Simulation summary

We ran scalar-relativistic ωB97M-V on the Na–Ba pair (neutral atoms, isolated) (lowest-energy state found, zero impact parameter, as a function of c.m. collision energy) (remark: not checked against measurements) and found that its r_min(E = 1000 eV) is 0.526 angstrom and its r_min(E = 3000 eV) is 0.3518 angstrom. When the gas-phase reaction ZnH(iBu) → ZnH + iBu is calculated with a collision-limit estimate on ωB97M(2)//PBE0-D3(BJ) (remark: not checked against measurements), the log10 of an upper bound on the high-pressure rate constant in s⁻¹ at 200 °C is -14.4, the log10 of an upper bound on the high-pressure rate constant in s⁻¹ at 300 °C is -8.7 and the log10 of an upper bound on the high-pressure rate constant in s⁻¹ at 400 °C is -4.6. When the reaction SiH3* → SiH2* + H* (decomposition of an adsorbed fragment; the group's H moves to a surface C atom that is two bonds from its site) at two neighbouring atoms of a step's edge (C-SiH3 and bare C) on otherwise H-passivated 4H-SiC(0001) surface with bilayer-high steps (2.62 nm² surface cell) is calculated with transition-state theory on HSE06-D3(BJ)//r2SCAN+rVV10 (remark: r2SCAN+rVV10 missed its lab check on barriers), the log k (base 10, s⁻¹), 1100 °C is 10.8, the log k (base 10, s⁻¹), 1350 °C is 11.2 and the log k (base 10, s⁻¹), 1600 °C is 11.4. When Si at an interstitial site in AlTi2C [P6_3/mmc, #194] is calculated with r²SCAN, the q_Bader(Si) is -2.63 e, the local magnetic moment on Si is 0.0 Bohr magnetons, the trace of the relaxation volume tensor is 7.4 Å3, the minimum Si-Al distance is 2.35 angstrom and the minimum Si-Ti distance is 2.81 angstrom. We ran PBE0-D3(BJ)/SMD//B3LYP-D4 on aqueous Ge–O bond hydrolysis in the SiGe oxide cluster model Ge(OH)3-OSi(OH)3 (neat H₂O, 3 added explicit H₂O, associative route other than the lowest-lying one located) (remark: this method missed its lab check) and found that its Gibbs free energy barrier at 25 °C (largest rise from the reactants or any preceding minimum) is 45.2 kJ mol⁻¹. We ran r2SCAN-D4//ωB97X-D3(BJ) on gaseous SnH2(NCMe) (name: (acetonitrile)dihydridotin) (remark: not checked against measurements) and found that its vertical ionization energy is 7.43 eV, its ionization energy (adiabatic) is 6.94 eV, its adiabatic EA (anion relaxes to weakly associated fragments) is 1.14 eV and its negative-ion vertical detachment energy (ion made up of loosely held fragments) is 1.79 eV. When a free-standing (101) slab of tetragonal (P42/nmc) ZrO2 with 6 cation layers (indexed on a 3.6 × 3.6 × 5.2 Å cell, bare, doped with 1 Al for Zr and 1 interstitial H per 45 Å² cell, dopants in the outermost cation layer) is calculated with one-shot HSE06 on r2SCAN+rVV10 orbitals and geometries (remark: not checked against measurements), the Al dopant formation energy with α-Al2O3 and H2O as sources and monoclinic ZrO2 as sink is -0.305 eV per Al. When the Al-terminated θ-CuAl2(110) / about 10 Å of melt-quenched TaN / Al-terminated θ-CuAl2(110) junction (best of 3 small samples by total energy, bottom/middle/top order, close-packed rows ∥ close-packed rows) is calculated with PBEsol + Landauer transport (remark: the same calculation in r2SCAN missed its lab check on sharp joins of pure metals; a learned potential made the glass), the resistance-area product is 4.48 fΩ m², the ⟨R⟩, average electron reflection probability is 80.3 % and the Landauer conductance divided by cross-sectional area is 0.1795 ×10¹⁵ S/m². When the etch step (*Si)Ge(OH)3 + H2O(g) → *SiH + Ge(OH)4(g) (H2O breaking the last Ge-Si back bond) on Si(111) capped by a monolayer of H, one on each topmost Si (1.15 nm² surface cell) is calculated with r2SCAN+rVV10, the change in zero-point energy from the adsorbed state to the transition state is -0.06 eV, the zero-point correction to the apparent activation barrier, measured from the separated reactants is 0.05 eV, the zero-point energy contribution to the adsorption energy prior to reaction is 0.1 eV and the ΔE_ZPE for the reaction, from isolated reactants to isolated products is -0.01 eV. We ran LAK on HgTaS2 [R-3m] (r2SCAN structure) (remark: without dispersion, so weakly bound layers or chains may lie too far apart; the lattice has imaginary phonons at 295 K in one or more functionals) and found that its ρ₀λ product along a (constant mean free path approximation) is 14.3 ×10⁻¹⁶ Ω m², its resistivity–mean free path product for transport along c, constant-λ approximation is 152 ×10⁻¹⁶ Ω m² and its ρλ (constant λ, from direction-averaged σ) is 20.4 ×10⁻¹⁶ Ω m². When a Ga atom (neighbours O at 1.86, 1.90, 1.92, 2.03 and 2.05 Å; nearest metal Zn at 2.70 Å; 3.94 Å from the defect) at interstitial H (charge +1; as a hydroxyl; nearest metals Zn at 2.5 Å, In at 2.7 Å, In at 2.7 Å, In at 2.7 Å and Zn at 2.9 Å) in amorphous In-Ga-Zn oxide (In:Ga:Zn = 2:1:3) is calculated with r2SCAN ΔSCF (remark: not checked against measurements; a learned potential made the glass; includes a lasting rearrangement of the glass; without the cell's charged background, about 0.2 eV higher per unit of positive charge), the Ga 2p core-level binding energy shift relative to the Ga average in the defect-free film is 0.11 eV. We ran r²SCAN on the Σ5 (310)[001] symmetric tilt grain boundary in CsCl-type RhAl and found that its nearest-neighbour Al–Al spacing (minimum) is 2.60 angstrom, its shortest Al–Rh interatomic distance is 2.47 angstrom and its nearest-neighbour Rh–Rh spacing (minimum) is 2.59 angstrom. We ran scalar-relativistic r2SCAN on an isolated pair of neutral Ca and Ag atoms (lowest electronic state found, spin-unrestricted) and found that its ⟨S²⟩(R = 1.2 Å) is 0.76, its ⟨S²⟩(R = 1.3 Å) is 0.76, its ⟨S²⟩(R = 1.4 Å) is 0.76, its ⟨S²⟩(R = 1.5 Å) is 0.76, its ⟨S²⟩(R = 1.6 Å) is 0.75 and its ⟨S²⟩(R = 1.8 Å) is 0.76. We ran ωB97M-V//r2SCAN+rVV10 on MeCHO adsorbed on amorphous SiO2 with 2.1 OSiMe3 and 2.1 OH per nm² (associative (non-dissociative) adsorption at 0.69 nm⁻²) (remark: not checked against measurements; distant slab atoms move, so it may depend on the cell's size; one small patch, and a learned potential made the glass; the surface is metastable, as it has a lower form; at best metastable, as a reacted form is lower in r2SCAN+rVV10) and found that its energy of adsorption, negative when adsorption is favorable is -0.63 eV. When H at an interstitial site in bixbyite In2O3 [Ia-3, #206] (in the energetically most favorable arrangement on its migration route) is calculated with r²SCAN (remark: not checked against measurements), the lowest of the three principal elastic dipole components, charge +1, Fermi level pinned to the VBM (positive = lattice dilation) is 2.9 eV, the median eigenvalue of Pij for q = +1 and EF = Ev (positive = lattice expansion) is 3.7 eV and the P_max(q = +1, EF = E_VBM), largest eigenvalue of the elastic dipole tensor (positive = expansion) is 5.3 eV. When (La, Nb) co-doped monoclinic ZrO2 (P21/c) with 6.25% La and 6.25% Nb on the cation sites (stress-free, Zr28La2Nb2O64 SQS supercell, one configuration) is calculated with r2SCAN+rVV10, the ECN of La is 6.7, the mean interatomic distance from La to its bonded neighbors is 2.357 angstrom, the ECN of Zr is 6.7, the mean interatomic distance from Zr to its bonded neighbors is 2.144 angstrom, the ECN of Nb is 6.3 and the mean interatomic distance from Nb to its bonded neighbors is 2.044 angstrom. We ran r²SCAN on Sc impurity at the (11-21) symmetric tilt boundary with [1-100] tilt axis in hexagonal close-packed Ru (Ru-site substitution, d = 0.7 Å from the GB plane, GB area per solute 0.84 nm²) (remark: this method missed its lab check) and found that its segregation energy relative to a substitutional site in bulk Ru (negative = favorable segregation) is -0.54 eV. We ran r²SCAN on an O atom (bonded to 1 Ga and 2 Zn; 2.45 Å from the defect) at an O vacancy holding one H (charge -1; as H on metal; the missing O was bonded to 1 Ga and 3 Zn; nearest metals Zn at 2.0 Å, Ga at 2.0 Å, In at 2.1 Å, Zn at 2.8 Å and Ga at 2.9 Å) in amorphous InGaZnO4 generated with a cooling rate of 3 K/ps (remark: not checked against measurements; a learned potential made the glass; metals trap two of the electrons, and in HSE06 such forms are almost never as stable as charge +1; without the cell's charged background, about 0.2 eV higher per unit of positive charge; with the core hole its sign may differ) and found that its ΔEB(O 1s, initial state) with respect to the pristine-film O average is -0.23 eV and its initial-state ΔBE(O 1s) vs. the same atom without the defect is -0.10 eV. We ran r²SCAN on a vacancy of C next to a vacancy of C in C [Fd-3m] (in its lowest form at each charge) and found that its relaxation volume in charge state -2 with the Fermi level at the valence band maximum is -0.1 Å3, its relaxation volume ΔV_rel of the -2 charge state, Fermi energy at the conduction band edge is -1.8 Å3, its biaxial strain coefficient of the formation energy ((001) plane, tensile strain positive) in charge state -2, Fermi energy at the valence-band maximum is 6 meV/%, its minimum ∂E_form/∂ε over orientations, uniaxial tension along [110] with lateral relaxation, charge state -2, Fermi level at Ev is -12 meV/% and its upper limit over orientations of the formation energy vs. tensile strain slope, uniaxial stress along [110], charge -2, Fermi energy at the valence band edge is 18 meV/%. We ran PBEsol on r2SCAN+rVV10 geometries on the 5-cation-layer brookite TiO2(210) slab in vacuum (Miller indices referred to a 9.2 × 5.4 × 5.1 Å cell, clean surface) (remark: not checked against measurements) and found that its specific surface energy (mean of both faces) is 0.80 J m-2 and its absolute electrostatic potential energy difference between the vacuum regions on either side of the slab is 0.00 eV. When the reaction Hf(NEtMe)4 → C12H31HfN4* + H* (by C-H scission; Hf(NEtMe)4 = tetrakis(ethylmethylamido)hafnium) on bare Cu(111) surface (1.48 nm² supercell) is calculated with r2SCAN+rVV10 (remark: this method missed its lab check on barriers), the ETS − EIS, with the adsorbed state as initial state (IS) is 0.60 eV and the energy of the transition state with respect to the separated reactants is -1.33 eV. When the N-terminated rock-salt TaN(111) / MnP-type NiSi(010) junction (listed bottom to top, common cell with 10:3 surface unit cells, peak strain 1.7%, successive crystals' close-packed directions rotated 7°) is calculated with RPBE (remark: the same calculation in r2SCAN missed its lab check; an idealized interface), the work of adhesion of NiSi on TaN is 0.80 J m-2. When Co at the coincidence-site interface joining Mo(001) to TiN(001) (interfacial solute density of one atom per 0.79 nm², 8:9 surface cells in coincidence at 45°, TiN side strained by -0.7% and -0.7%) is calculated with RPBE (remark: not checked against measurements; an idealized interface, with no sites tried inside the TiN), the E_seg,min (from a bulk Mo substitutional site, negative if bound) is -2.26 eV. When an F atom (bonded to Si of the surface; one of 3 alike) of reacted ClF3 (split into Cl (on Si) and 3 × F (on Si)) on pristine (010) facet of Pnma NiSi (smallest lattice constant b) (adsorbed at an areal density of 0.89/nm²) is calculated with RPBE ΔSCF on r2SCAN+rVV10 geometries (remark: its lab check passed, but had no case like this; the thin slab distorts; the surface is metastable, as it has a lower form; other products may be lower), the F 1s binding energy (referenced to the Fermi level, calibrated to one measured line) is 684.79 eV. When the reaction Ru(C6H6)(chd)* → Ru(cyclo[CH2CHCHCHCHCH])(C6H6)* + H* on Al-terminated RuAl(100) (chd: 1,3-cyclohexadiene) is calculated with rev-vdW-DF2 (remark: the barrier may be too low, as DFT didn't follow the whole path), the transition-state C–H bond length for the bond being broken is 1.58 angstrom, the imaginary frequency of the transition state (magnitude, rigid slab) is 709 1/cm, the Bader charge on the adsorbate in the transition state (net) is -1.51 e and the ΔZPE‡ (forward) is -0.19 eV. When an amorphous HfO2 layer between (001)-oriented TaN electrodes with an added O coverage of 4.8 nm⁻² (IF2) is calculated with r²SCAN (remark: one small model of the interface), the areal density of electrode–oxide N-Hf bonds is 1.6 per nm², the mean length of N-Hf bonds joining the electrode to the oxide is 2.30 angstrom, the areal density of electrode–oxide Ta-O bonds is 15.1 per nm² and the mean length of Ta-O bonds joining the electrode to the oxide is 2.05 angstrom. When the gas-phase reaction MoH2Cp2 + cyclo[OSiH2OSiH2OSiH2OSiH2] → MoH(OSiH2OSiH2OSiH2OSiH3)Cp2 (second reactant: a molecular model of a siloxane ring of four Si; surface modeled: silica) is calculated with transition-state theory with Eckart tunneling on ωB97M-V//ωB97X-D3(BJ) (remark: not checked against measurements; part of the path wasn't followed, so the barrier may be higher), the log10(k∞/k_coll) at 100 °C is -34.4, the log10(k∞/k_coll) at 200 °C is -28.5, the log10(k∞/k_coll) at 300 °C is -24.7 and the log10(k∞/k_coll) at 400 °C is -22.0. When the reaction Ni(iPr-amd)2(g) → Ni(s) + 2 CH3CH(CH3)NCHCH3(g) + 2 CH3CN(g) + C2H4(g) + H2(g) (iPr-amd: N,N'-diisopropylacetamidinate) is calculated with ωB97M-V with measured sublimation enthalpies (remark: this method missed its lab check), the 298 K reaction enthalpy is 2.45 eV. When the reaction Si(CH3)3(N(C(CH3)(NCH3))(CH3))* → Me-amd* + Si(CH3)3* on Ir(111) (Me-amd: N,N'-dimethylacetamidinate) is calculated with r2SCAN+rVV10//rev-vdW-DF2 (remark: not checked against measurements), the surface reaction energy ΔE, each adsorbate in its own cell is -1.08 eV. We ran ωB97M-V//r2SCAN+rVV10 on SiH2Cl2 on clean α-Al2O3(0001) (associative (non-dissociative) adsorption at 0.73 nm⁻²) (remark: not checked against measurements; at best metastable, as a reacted form is lower in r2SCAN+rVV10) and found that its energy of adsorption, negative when adsorption is favorable is -0.94 eV. We ran scalar-relativistic MP2 on the Ru–Cd pair (neutral atoms, isolated) (lowest-energy electronic solution found, vs. two non-interacting atoms) (remark: not checked against measurements) and found that its pair potential V(r) at r = 2.6 Å is -0.473 eV. When an O atom (bonded to 2 In and 2 Zn; to 1 In and 2 Zn without the defect; 2.63 Å from the defect) at an O vacancy holding two H (charge 0; as two H on metals; the missing O was bonded to 4 In; nearest metals In at 2.1 Å, In at 2.2 Å, In at 2.7 Å, In at 3.0 Å and In at 3.5 Å) in indium zinc oxide (amorphous, 2 In per 1 Zn) is calculated with r²SCAN (remark: not checked against measurements; a learned potential made the glass; the structure isn't a minimum in HSE06; with the core hole its sign may differ), the ΔEB(O 1s, initial state) with respect to the pristine-film O average is -0.11 eV and the initial-state ΔBE(O 1s) vs. the same atom without the defect is 0.46 eV.